DFT results

r²SCAN run on LaCu₃Ga₂ (Cmmm) finished: unscreened Drude plasma energy = 5.37 eV, smallest principal Drude plasma energy ħω_p = 4.99 eV, lowest plasmon frequency = 13.62 eV, −Re(ε)/Im(ε) at a wavelength of 633 nm = 0.41, fraction of incident sunlight absorbed by an opaque specimen = 38 %, visible light transmission (VLT) through a 10 nm film = 28 %
r²SCAN run on RuO₂ (Pbcn) finished: formation enthalpy = -1.14 eV atom⁻¹; vs observed: RuO2 (P42/mnm): formation enthalpy = -72 kcal/mol, or -1.04 eV/atom (298 K)